Computed values

According to rev-vdW-DF2, the reaction WOCl4(g) + 3 HCOOH(g) → W(s) + 3 CO2(g) + 4 HCl(g) + H2O(g) (remark: this method missed its lab check, putting depositions too far uphill) has an electronic energy of reaction of 1.38 eV, a thermodynamic driving force as ΔG of reaction at 200 °C, each gas at 1 bar of -1.41 eV, a thermodynamic driving force as ΔG of reaction at 300 °C, each gas at 1 bar of -1.91 eV and a thermodynamic driving force as ΔG of reaction at 400 °C, each gas at 1 bar of -2.41 eV.
At the RPBE//rev-vdW-DF2 level, the reaction Co(CH2CHCH2)(CO)3(g) + 1/6 (CH3)2NNH2(g) → Co(s) + 3/2 CH2CCH2(g) + 3/2 CO2(g) + 1/3 HCN(g) (remark: this method missed its lab check, putting depositions too far uphill) shows an electronic energy of reaction of 1.09 eV, a thermodynamic driving force as ΔG of reaction at 200 °C, each gas at 1 bar of -0.47 eV, a thermodynamic driving force as ΔG of reaction at 300 °C, each gas at 1 bar of -0.76 eV and a thermodynamic driving force as ΔG of reaction at 400 °C, each gas at 1 bar of -1.05 eV.